{"formula": "monoclinic PdAu2Cu2Zn2", "sg": "No. 12", "xc": "r²SCAN", "formation enthalpy [eV/atom]": -0.2}
{"formula": "rhombohedral Y3Zr3TaN8", "sg": "No. 166", "case": "neutral Ta self-interstitial, periodic cell with 60 atoms", "xc": "r²SCAN", "density of states within about 0.4 eV of the Fermi energy [states/eV per atom]": 0.202}